Nd3InC [Pm-3m] was studied in r²SCAN, where its absorption of a small sphere in water (400 to 700 nm) equals 15 μm²/μm³ and its absorption of a small sphere in water (700 to 1350 nm) equals 5.2 μm²/μm³.
Within r²SCAN, Au6Y5Ca [Cmmm, #65] is found to have an absorption of a small sphere in water (400 to 700 nm) of 32 μm²/μm³ and an absorption of a small sphere in water (700 to 1350 nm) of 5.9 μm²/μm³.
Within r²SCAN, GaIrTa [P-62m, #189] is found to have an absorption of a small sphere in water (400 to 700 nm) of 7.4 μm²/μm³ and an absorption of a small sphere in water (700 to 1350 nm) of 3.2 μm²/μm³.
Within r²SCAN, Ag4NiY5 [P4/mmm, #123] is found to have an absorption of a small sphere in water (400 to 700 nm) of 32 μm²/μm³ and an absorption of a small sphere in water (700 to 1350 nm) of 8.0 μm²/μm³.
Sn2CaTe4 [Cmcm, #63] was studied in r²SCAN+rVV10, where its absorption of a small sphere in water (400 to 700 nm) equals 11 μm²/μm³ and its absorption of a small sphere in water (700 to 1350 nm) equals 3.3 μm²/μm³.
InPd2Yb2 [P4/mbm, #127] was studied in r²SCAN, where its absorption of a small sphere in water (400 to 700 nm) equals 26 μm²/μm³ and its absorption of a small sphere in water (700 to 1350 nm) equals 4.6 μm²/μm³.
Within r²SCAN, Sn2V6YGe4 [P6/mmm, #191] is found to have an absorption of a small sphere in water (400 to 700 nm) of 13 μm²/μm³ and an absorption of a small sphere in water (700 to 1350 nm) of 5.5 μm²/μm³.
PdAu3In2 [C2/m] was studied in r²SCAN, where its absorption of a small sphere in water (400 to 700 nm) equals 20 μm²/μm³ and its absorption of a small sphere in water (700 to 1350 nm) equals 2.7 μm²/μm³.
Within r²SCAN+rVV10, In3Te4 [R-3m, #166] is found to have an absorption of a small sphere in water (400 to 700 nm) of 11 μm²/μm³ and an absorption of a small sphere in water (700 to 1350 nm) of 5.7 μm²/μm³.
Within r²SCAN, TiCoNi2 [P4/mmm] is found to have an absorption of a small sphere in water (400 to 700 nm) of 7.2 μm²/μm³ and an absorption of a small sphere in water (700 to 1350 nm) of 1.7 μm²/μm³.
Within r²SCAN, Pd5Pt2Cu [I4/mmm] is found to have an absorption of a small sphere in water (400 to 700 nm) of 14 μm²/μm³ and an absorption of a small sphere in water (700 to 1350 nm) of 2.4 μm²/μm³.
Within r²SCAN+rVV10, NpTe [Pm-3m, #221] is found to have an absorption of a small sphere in water (400 to 700 nm) of 11 μm²/μm³ and an absorption of a small sphere in water (700 to 1350 nm) of 7.6 μm²/μm³.
Sc8C4N [R-3m] was studied in r²SCAN, where its absorption of a small sphere in water (400 to 700 nm) equals 16 μm²/μm³ and its absorption of a small sphere in water (700 to 1350 nm) equals 5.5 μm²/μm³.
Within r²SCAN, InYGe [Cmcm, #63] is found to have an absorption of a small sphere in water (400 to 700 nm) of 12 μm²/μm³ and an absorption of a small sphere in water (700 to 1350 nm) of 3.8 μm²/μm³.
AuPtMgBa2 [P4/nmm, #129] was studied in r²SCAN, where its absorption of a small sphere in water (400 to 700 nm) equals 29 μm²/μm³ and its absorption of a small sphere in water (700 to 1350 nm) equals 8.4 μm²/μm³.
Au3Ag3Mg2 [Immm, #71] was studied in r²SCAN, where its absorption of a small sphere in water (400 to 700 nm) equals 27 μm²/μm³ and its absorption of a small sphere in water (700 to 1350 nm) equals 1.7 μm²/μm³.
Within r²SCAN, PdSrAs [P-6m2, #187] is found to have an absorption of a small sphere in water (400 to 700 nm) of 27 μm²/μm³ and an absorption of a small sphere in water (700 to 1350 nm) of 8.6 μm²/μm³.
Within r²SCAN, In2AgY3 [P-3m1, #164] is found to have an absorption of a small sphere in water (400 to 700 nm) of 16 μm²/μm³ and an absorption of a small sphere in water (700 to 1350 nm) of 4.9 μm²/μm³.
Within r²SCAN, Zn4Ca3Ge2 [C2/m, #12] is found to have an absorption of a small sphere in water (400 to 700 nm) of 23 μm²/μm³ and an absorption of a small sphere in water (700 to 1350 nm) of 4.5 μm²/μm³.
Within r²SCAN, RhNiLaSbAs [P4/nmm, #129] is found to have an absorption of a small sphere in water (400 to 700 nm) of 16 μm²/μm³ and an absorption of a small sphere in water (700 to 1350 nm) of 6.2 μm²/μm³.
Within r²SCAN, Pd5LaP2 [Immm, #71] is found to have an absorption of a small sphere in water (400 to 700 nm) of 19 μm²/μm³ and an absorption of a small sphere in water (700 to 1350 nm) of 7.2 μm²/μm³.
CoScB4 [Pbam, #55] was studied in r²SCAN, where its absorption of a small sphere in water (400 to 700 nm) equals 13 μm²/μm³ and its absorption of a small sphere in water (700 to 1350 nm) equals 6.6 μm²/μm³.
MnCoRhGe [F-43m] was studied in r²SCAN, where its absorption of a small sphere in water (400 to 700 nm) equals 10 μm²/μm³ and its absorption of a small sphere in water (700 to 1350 nm) equals 8.7 μm²/μm³.
HfZrZn2In [Amm2] was studied in r²SCAN, where its absorption of a small sphere in water (400 to 700 nm) equals 14 μm²/μm³ and its absorption of a small sphere in water (700 to 1350 nm) equals 5.0 μm²/μm³.